Compound & System & Functional & Remark & log10 of the relative uptake rate on W(110) versus SiO$_{2}$ at 150 °C \\
\hline
pristine W(110) compared to a-SiO$_{2}$ with a surface OH density of 4.1 per nm² & initial uptake of (1-ethyl-1,4-cyclohexadiene)(ethylbenzene)ruthenium with no inhibitor, precursor gas at 10 Pa & transition-state theory on optB88-vdW//r2SCAN+rVV10 (no better than guessing on published processes) & r2SCAN+rVV10 missed its lab check on sticking probabilities; first steps on ideal surfaces, not a film's selectivity; one patch of a glass that a learned potential made; the reference surface relaxed to a lower form; the slab has a lower form; this approach missed its lab check on selectivity; uptake on SiO2 is rough; uptake on W(110) may be too high & 0.9 \\